orthorhombic Sc2Se3 (scandium(III) selenide) (No. 70), electrons as charge carriers by HSE06 + spin-orbit coupling -> Seebeck coefficient at 600 K (doping 1e+18 per cm³) -598 μV/K, Seebeck coefficient at 600 K (doping 1e+19 per cm³) -400 μV/K, Seebeck coefficient at 600 K (doping 1e+20 per cm³) -210 μV/K, Seebeck coefficient at 600 K (doping 1e+21 per cm³) -63 μV/K